compound & system & theory & remark & result \\
\hline
dried a-SiO$_2$ with strained, exposed Si atoms and 1.4 free OH groups per nm² & Si atom (in C3H9Si; bonded to 3 C, and to O of the surface) of the adsorbed product of the step O-H* + SiMe3(NMe2) → O-SiMe3* + HNMe2, coverage 0.69 per nm² & r²SCAN on r²SCAN+rVV10 geometries & one small patch, and a learned potential made the glass; the surface is metastable, as it has a lower form; the product may have lower forms & atoms-in-molecules (AIM) charge on Si in the ground state 2.91 e; final-state Bader charge of Si, including the core-hole charge 2.19 e; adsorbate's uptake of Bader electrons in response to core ionisation (overstates the charge transfer) 0.18 \\
pristine p(2×2)-reconstructed Si(100) with buckled dimers & surface Si atom (bonded to 3 Si, and to Mo of the adsorbate; 0.3 Å below the adsorbate-free surface's top heavy atom) beside reacted MoOCl4 (split into Cl2MoO (on Si) and 2 × Cl (on Si)), coverage 0.85 per nm² & r²SCAN on r²SCAN+rVV10 geometries & other products may be lower & atoms-in-molecules (AIM) charge on Si in the ground state 0.17 e; final-state Bader charge of Si, including the core-hole charge -1.02 e \\
β-trisilicon tetranitride & substitutional As on the N site (As$_\text{N}$), charge 0, on the N site with 3 Si at 1.73 to 1.74 Å & r²SCAN & - & mean Bader charge on 2 Si atoms at 3.4 Å from the defect centre 3.08 e; Bader effective charge of an individual N atom at a distance of 4.0 Å from the defect center -2.31 e; mean Bader charge on 2 Si atoms at 4.2 Å from the defect centre 3.09 e; Bader effective charge of an individual N atom at a distance of 4.8 Å from the defect center -2.31 e \\